DFT-r2SCAN run on TaMoSi2P2 (P4mm) finished: density of electronic states g(E) within roughly 0.2 eV on either side of the Fermi level = 0.305 states/eV per atom, intraband plasma frequency ωp (isotropic average) = 3.306 eV, intraband plasma frequency ωp (E ∥ ab) = 3.555 eV, Drude ħω_p (c-axis component) = 2.741 eV, orientation-averaged ρλ product = 21.39 10⁻¹⁶ Ω m², basal-plane ρλ = 18.55 10⁻¹⁶ Ω m²
WC run on cubic NbNi2Ga (Fm-3m), at the lattice parameters of VNi2Ga finished: density of electronic states g(E) within roughly 0.2 eV on either side of the Fermi level = 0.544 states/eV per atom, ⟨vF⟩ = 3.440 10⁵ m/s, maximum local spin moment = 0.000 Bohr magnetons
DFT-HSE06 run on V2Ir3Si (P4/mmm) finished: density of electronic states g(E) within roughly 0.2 eV on either side of the Fermi level = 0.442 states/eV per atom
DFT-PBEsol run on trigonal Hf3C2 (P-3m1), at the lattice parameters of Sc3C2 finished: density of electronic states g(E) within roughly 0.2 eV on either side of the Fermi level = 0.595 states/eV per atom
DFT-r2SCAN run on TiPdSn (P63/mmc) finished: density of electronic states g(E) within roughly 0.2 eV on either side of the Fermi level = 0.846 states/eV per atom, intraband plasma frequency ωp (isotropic average) = 4.394 eV, intraband plasma frequency ωp (E ∥ ab) = 2.982 eV, Drude ħω_p (c-axis component) = 6.335 eV, orientation-averaged ρλ product = 9.896 10⁻¹⁶ Ω m², basal-plane ρλ = 21.76 10⁻¹⁶ Ω m²
WC run on rhombohedral Zr2B (R3m) finished: density of electronic states g(E) within roughly 0.2 eV on either side of the Fermi level = 0.808 states/eV per atom
rVV10 run on monoclinic Hf2SnS4TeSe (Cm) finished: density of electronic states g(E) within roughly 0.2 eV on either side of the Fermi level = 0.243 states/eV per atom
WC run on Sr2NiSi3 (Pmm2) finished: density of electronic states g(E) within roughly 0.2 eV on either side of the Fermi level = 0.404 states/eV per atom
SCAN run on L11 PtCu finished: density of electronic states g(E) within roughly 0.2 eV on either side of the Fermi level = 0.414 states/eV per atom, ⟨vF⟩ = 7.556 10⁵ m/s
DFT (LDA) run on cubic titanium monoaluminide (TiAl) (Fd-3m) finished: density of electronic states g(E) within roughly 0.2 eV on either side of the Fermi level = 1.463 states/eV per atom, ⟨vF⟩ = 2.334 10⁵ m/s, maximum local spin moment = 0.000 Bohr magnetons
DFT-PBEsol run on B2 FeV, -2% equibiaxial strain in (001) finished: density of electronic states g(E) within roughly 0.2 eV on either side of the Fermi level = 1.348 states/eV per atom, ⟨vF⟩ = 2.744 10⁵ m/s, spin polarization around the Fermi energy = 58.94 %, maximum local spin moment = 0.840 Bohr magnetons, mean in-plane stress σ∥ (positive = tensile) = -4.012 GPa [expt.: unstrained FeV (CsCl type, ordered, Pm-3m): ordered moment = 1.14 μB (for Fe, approximate, derived from sublattice moments of 80% ordered sample)]
r²SCAN+D3(BJ)-ATM run on orthorhombic Zr2TaC3 (Immm) finished: density of electronic states g(E) within roughly 0.2 eV on either side of the Fermi level = 0.225 states/eV per atom, intraband plasma frequency ωp (isotropic average) = 5.564 eV, orientation-averaged ρλ product = 12.71 10⁻¹⁶ Ω m²
DFT-HSE06 run on monoclinic Zr2P2O (C2/m), -3% equibiaxial strain in (100) finished: density of electronic states g(E) within roughly 0.2 eV on either side of the Fermi level = 0.114 states/eV per atom, strain energy = 25.79 meV per atom, mean in-plane stress σ∥ (positive = tensile) = -7.760 GPa
BLYP run on cubic CaAl2La (Fm-3m) finished: density of electronic states g(E) within roughly 0.2 eV on either side of the Fermi level = 0.797 states/eV per atom, ⟨vF⟩ = 4.357 10⁵ m/s, Voigt–Reuss–Hill shear modulus = 23.78 GPa, isotropic Young's modulus in the Voigt–Reuss–Hill (VRH) scheme = 59.16 GPa, elastic stiffness coefficient c11 = 54.95 GPa, elastic stiffness coefficient c12 = 30.25 GPa
AM05 run on tetragonal La3RuZn2 (P4/mmm) finished: density of electronic states g(E) within roughly 0.2 eV on either side of the Fermi level = 1.115 states/eV per atom
DFT-PBEsol run on orthorhombic WNi2 (Immm) finished: density of electronic states g(E) within roughly 0.2 eV on either side of the Fermi level = 0.600 states/eV per atom, ⟨vF⟩ = 4.156 10⁵ m/s, Voigt–Reuss–Hill shear modulus = 115.5 GPa, isotropic Young's modulus in the Voigt–Reuss–Hill (VRH) scheme = 304.6 GPa, Poisson's ratio (Hill) = 0.318, longitudinal sound velocity vl (polycrystalline) = 5.587 km/s
DFT-r2SCAN run on orthorhombic ScTiIr2 (Cmmm), at the lattice parameters of ScHfIr2 finished: density of electronic states g(E) within roughly 0.2 eV on either side of the Fermi level = 0.606 states/eV per atom, ⟨vF⟩ = 4.149 10⁵ m/s, intraband plasma frequency ωp (isotropic average) = 4.496 eV, orientation-averaged ρλ product = 12.35 10⁻¹⁶ Ω m²
DFT-PBEsol run on trigonal Nb2W4Mo3 (P-3m1) finished: density of electronic states g(E) within roughly 0.2 eV on either side of the Fermi level = 0.499 states/eV per atom, Voigt–Reuss–Hill shear modulus = 122.0 GPa, isotropic Young's modulus in the Voigt–Reuss–Hill (VRH) scheme = 318.9 GPa, elastic stiffness coefficient c11 = 429.3 GPa, elastic stiffness coefficient c12 = 192.8 GPa, elastic stiffness coefficient c13 = 206.2 GPa
rMS-RPBEl run on tetragonal CrRh4 (I4/m) finished: density of electronic states g(E) within roughly 0.2 eV on either side of the Fermi level = 0.929 states/eV per atom, spin polarization around the Fermi energy = 26.23 %, maximum local spin moment = 2.525 Bohr magnetons
MS-PBEl run on tetragonal MgSc2Pd3 (P4/mmm), P = 5 GPa (remark: doubtful) finished: density of electronic states g(E) within roughly 0.2 eV on either side of the Fermi level = 0.456 states/eV per atom
rMS-RPBEl run on rhombohedral V2Cu2C (R-3m), at the lattice parameters of V2Pd2C finished: density of electronic states g(E) within roughly 0.2 eV on either side of the Fermi level = 0.797 states/eV per atom
rSCAN run on trigonal YScAu2Ge2 (P3m1), +1.6% equibiaxial strain in (0001) (remark: doubtful: the average over energy may be far from the value at the Fermi level itself, and can even change the other way) finished: density of electronic states g(E) within roughly 0.2 eV on either side of the Fermi level = 0.242 states/eV per atom
DFT-r2SCAN run on hexagonal Ti2GaN (P63/mmc) finished: density of electronic states g(E) within roughly 0.2 eV on either side of the Fermi level = 0.400 states/eV per atom
DFT-PBEsol run on tetragonal RuNiIr (I4mm) finished: density of electronic states g(E) within roughly 0.2 eV on either side of the Fermi level = 1.329 states/eV per atom, ⟨vF⟩ = 3.576 10⁵ m/s, Voigt–Reuss–Hill shear modulus = 166.4 GPa, isotropic Young's modulus in the Voigt–Reuss–Hill (VRH) scheme = 422.5 GPa, elastic stiffness coefficient c11 = 569.8 GPa, elastic stiffness coefficient c12 = 157.6 GPa
DFT-r2SCAN run on tetragonal PtCu2Zn3 (P4/mmm) finished: density of electronic states g(E) within roughly 0.2 eV on either side of the Fermi level = 0.265 states/eV per atom
HSEsol+SOC run on rutile WO2 (P42/mnm), +1% biaxial strain in the (100) plane finished: density of electronic states g(E) within roughly 0.2 eV on either side of the Fermi level = 0.175 states/eV per atom
DFT-HSE06 run on cubic LiRh2Ga (Fm-3m), at the lattice parameters of LiRh2Al finished: density of electronic states g(E) within roughly 0.2 eV on either side of the Fermi level = 0.370 states/eV per atom, ⟨vF⟩ = 9.228 10⁵ m/s
r²SCAN+SOC run on tetragonal Y2PdAg (P4/mmm), -2% equibiaxial strain in (110) (remark: doubtful) finished: density of electronic states g(E) within roughly 0.2 eV on either side of the Fermi level = 0.714 states/eV per atom, ⟨vF⟩ = 5.189 10⁵ m/s
rev-vdW-DF2 run on tetragonal ScPt2Ag (I4/mmm), at the lattice parameters of ScPt2Zn finished: density of electronic states g(E) within roughly 0.2 eV on either side of the Fermi level = 0.317 states/eV per atom, ⟨vF⟩ = 6.324 10⁵ m/s
AM05 run on rhombohedral Sc2SnSe (R-3m), at the lattice parameters of Sc2GeSe finished: density of electronic states g(E) within roughly 0.2 eV on either side of the Fermi level = 0.456 states/eV per atom, ⟨vF⟩ = 3.716 10⁵ m/s
DFT-HSE06 run on Ti4C2GeCd (P-6m2) finished: density of electronic states g(E) within roughly 0.2 eV on either side of the Fermi level = 0.298 states/eV per atom
r²SCAN+rVV10+SOC run on tetragonal Ti2CuGe (P4/mmm), ε_biax = +1% in the (001) plane, all other strains zero finished: density of electronic states g(E) within roughly 0.2 eV on either side of the Fermi level = 0.930 states/eV per atom, ⟨vF⟩ = 2.637 10⁵ m/s, strain energy = 2.659 meV per atom, mean in-plane stress σ∥ (positive = tensile) = 2.784 GPa